DFT results

Formula & Symmetry & Method & Result & expt. \\
\hline
iron cobalt manganese boride (FeCoMn$_{2}$B$_{4}$) & #6 & LDA & crystallographic density D$_{x}$ 7.287 g/cm^3; ⟨d$_{NN}$⟩ 1.942 Å; a 3.955 Å; b-axis lattice constant 2.970 Å; cell length c 5.197 Å; angle β between the conventional lattice vectors a and c 90.36 degrees & - \\
ordered PbS$_{0.5}$Se$_{0.5}$ & #166 & PBE & crystallographic density D$_{x}$ 7.644 g/cm^3; ⟨d$_{NN}$⟩ 3.037 Å; a 4.321 Å; cell length c 21.18 Å; minimum nearest-neighbour distance for Pb 3.017 Å & - \\
AlAs & Pa-3 & PBEsol & crystallographic density D$_{x}$ 4.038 g/cm^3; ⟨d$_{NN}$⟩ 2.428 Å; a 6.947 Å; average nearest-neighbor distance at the 4-coordinate As site 2.485 Å & AlAs (F-43m): density = 3.7 g/cm³ \\
rock-salt TiC & Fm-3m & PBEsol & crystallographic density D$_{x}$ 5.023 g/cm^3; ⟨d$_{NN}$⟩ 2.147 Å; a 4.294 Å; average nearest-neighbor distance at the 6-coordinate Ti site 2.147 Å & density = 4.938 g/cm³ (NaCl type, theoretical (from lattice)), a = 4.32 Å \\